{"formula": "cubic VCo₃", "sg": "No. 221", "case": "Ni_V, 1/8 substitution", "xc": "r2SCAN meta-GGA", "remark": "doubtful", "density of states within about 0.4 eV of the Fermi energy [states/eV per atom]": 0.788, "spin polarisation in the vicinity of the Fermi level [%]": -83.90, "total magnetic moment per cell [μB]": 19.1, "largest single-site spin moment (m_max) [μB]": 1.409}
{"formula": "cubic CaMg₂La", "sg": "No. 225", "case": "neutral Mg_Ca, 32 atoms/cell", "xc": "HSEsol", "density of states within about 0.4 eV of the Fermi energy [states/eV per atom]": 0.659}
{"formula": "trigonal Sc₇Hf₂", "sg": "No. 162", "case": "neutral Hᵢ, 27 atoms/cell", "xc": "r2SCAN+SOC", "density of states within about 0.4 eV of the Fermi energy [states/eV per atom]": 1.419}
{"formula": "orthorhombic CaAg₂In₂", "sg": "No. 69", "xc": "SOGGA11", "density of states within about 0.4 eV of the Fermi energy [states/eV per atom]": 0.439}
{"formula": "orthorhombic Ti₅GeSi₂", "sg": "No. 69", "case": "neutral V_Ti (11-fold site), 32 atoms/cell", "xc": "DFT (PBEsol)", "remark": "doubtful: it relaxed to a cell whose proportions differ from the given one's by over 8%", "density of states within about 0.4 eV of the Fermi energy [states/eV per atom]": 1.016}
{"formula": "hexagonal TaC", "sg": "No. 189", "xc": "HSE06 hybrid DFT", "density of states within about 0.4 eV of the Fermi energy [states/eV per atom]": 0.357}
{"formula": "trigonal PdPtSb₂", "sg": "No. 164", "xc": "WC", "density of states within about 0.4 eV of the Fermi energy [states/eV per atom]": 0.509}
{"formula": "Ti₂GaC MAX phase", "sg": "No. 194", "xc": "DFT (PBEsol)", "density of states within about 0.4 eV of the Fermi energy [states/eV per atom]": 0.382}
{"formula": "tetragonal Yb₅Sn₃", "sg": "No. 140", "xc": "r2SCAN+D3(BJ)", "density of states within about 0.4 eV of the Fermi energy [states/eV per atom]": 9.168}
{"formula": "rhombohedral BaPtGa₂", "sg": "No. 166", "case": "Sr_Ba, 1/8 substitution", "xc": "r2SCAN meta-GGA", "density of states within about 0.4 eV of the Fermi energy [states/eV per atom]": 0.640}
{"formula": "monoclinic In₅N₂PAs₂", "sg": "No. 8", "case": "S_As, 1/6 substitution", "xc": "HSE06 hybrid DFT", "density of states within about 0.4 eV of the Fermi energy [states/eV per atom]": 0.089}
{"formula": "trigonal Sc₃Au₂CuZn₃", "sg": "No. 157", "case": "neutral Sc_Au, 27 atoms/cell", "xc": "BLYP", "density of states within about 0.4 eV of the Fermi energy [states/eV per atom]": 0.736}
{"formula": "monoclinic Ni₇PtAl₄", "sg": "No. 6", "xc": "DFT (PBEsol)", "density of states within about 0.4 eV of the Fermi energy [states/eV per atom]": 0.594, "shear modulus (VRH average) [GPa]": 67.27, "Young's modulus (Voigt–Reuss–Hill average) [GPa]": 181.0, "highest zone-center phonon frequency of the computed cell [cm-1]": 376.0, "energy of mixing ΔE_mix (reference states: Pt₂Al and Ni₂Al, both in space group Pnma) [meV/atom]": -3.732, "Poisson's ratio (Voigt–Reuss–Hill average)": 0.345}
{"formula": "orthorhombic HfZrCo₂Zn", "sg": "No. 44", "xc": "r2SCAN-L", "density of states within about 0.4 eV of the Fermi energy [states/eV per atom]": 0.868}
{"formula": "rhombohedral Fe₂TlSnO₆", "sg": "No. 146", "case": "As_Sn, 1/4 substitution", "xc": "DFT-LDA", "remark": "doubtful: the cells may differ in a second way, such as a distortion that only some of them made, so their differences needn't come from the stated change", "density of states within about 0.4 eV of the Fermi energy [states/eV per atom]": 0.493, "spin polarisation in the vicinity of the Fermi level [%]": -12.30, "total magnetic moment per cell [μB]": 1.723}
{"formula": "monoclinic Ca₃Pd₇Ag₂", "sg": "No. 12", "case": "neutral V_Ag, 36 atoms/cell", "xc": "AM05", "density of states within about 0.4 eV of the Fermi energy [states/eV per atom]": 0.486}